First-principles data

GaN (hexagonal, P63mc) with 2.78% Y occupancy on the Ga site (1.2×10²¹ cm⁻³), periodic neutral impurities, r2SCAN lattice of the undoped host, spin-orbit coupling neglected by TASK on r²SCAN geometries (remark: not checked against measurements) → average energy of the resonant Y d level in the conduction band (VBM = 0) 6.17 eV, energy above the valence band edge of the bottom of the conduction-band Y d level 5.94 eV, upper edge of the Y d level in the conduction band relative to the VBM 6.40 eV, Y d-level filling in the conduction band 0.0 %, degree of localisation on Y of the Y d level in the conduction band 33 %